Simulation summary

Task: estimate the PBEsol0 result for Cd3ZnS4 (P-43m, No. 215) (external pressure of 4.5 GPa).
Answer: theoretical band gap 3.01 eV

Q: What does PBE0 give for Ga2AsBi (P3m1, No. 156)?
A: The theoretical band gap is 0.00 eV.